DFT results

MgSnZnSe3 (P3m1); TM (remark: doubtful: the cell isn't fully relaxed); density of states N(E) averaged over approximately EF ± 0.2 eV: 0.045 states/eV per atom